Computed values

Compound  Symmetry  Functional  Remark  Magnetic moment per atom [μB per atom]
Zn₃V₃N  #227  DFT-r2SCAN  -  0.00
Nb₉O₂₅As  #5  r2SCAN+rVV10  -  0.00
Mn2O(BO3)  P21/c  DFT-HSE06  -  0.00
ZrCaN₂  #166  r2SCAN+rVV10  -  0.00
WIn₂₀Bi₁₁Se₄₈  #1  r2SCAN+rVV10  -  0.00
SnGe₂As₃  #164  r2SCAN+rVV10  -  0.00
Zr₂ScN₂  #71  DFT-r2SCAN  -  0.00
HfFe₈Se₁₅  #1  DFT-r2SCAN  -  0.00
AlCo₈B₁₅O₃₂  #1  r2SCAN+U  -  0.00
CdCu₂SiS₄  #121  DFT-HSE06  -  0.00
Ti₅Ga₂N₃  #166  DFT-PBEsol  -  0.00
Pt₆ZrHo  #123  DFT-r2SCAN  4f moments left out  0.00
EuBaF₅  #15  DFT-r2SCAN  the magnetic order is undecided  0.00
Zn₂Sr₃Sb₄  #12  DFT-r2SCAN  -  0.00
Zn₂SrAs₂  #164  DFT-r2SCAN  -  0.00
Bi₂In₂K  #187  r2SCAN+rVV10  -  0.00
BiK₃O₃  #217  HSE06+D3  -  0.00
PdBaGe₃  #107  r2SCAN+rVV10  -  0.00
Al₂CaSr₅O₈F₂  #42  DFT-r2SCAN  -  0.00
TaPt3  Pmmn  r2SCAN+rVV10  -  0.00
Ba3Nd4O9  Cc  DFT-r2SCAN  4f moments left out  0.00
Cr₄V₃  #160  DFT-PBEsol  -  0.00
TiSc  #187  r2SCAN+rVV10  -  0.00
WV₇Cu₈O₃₂  #1  r2SCAN+U+rVV10  the magnetic order is undecided  0.02
InAsSe  C2/m  optB86b-vdW  -  0.00
TiOF  #123  DFT-r2SCAN  the magnetic order is undecided  0.00
Al₃Pu₂Ge  #166  DFT-r2SCAN  -  0.00
IrIn₁₅Se₁₆S₈  #8  r2SCANh  -  0.00
VTaTi₄  #12  DFT-r2SCAN  -  0.00
Sb₂Te₂S  #166  r2SCAN+rVV10  -  0.00
Ga₃ZnIr₄  #123  DFT-r2SCAN  -  0.00
GaCr8Ti7F48  I4/mmm  r2SCAN+U  the magnetic order is undecided  0.48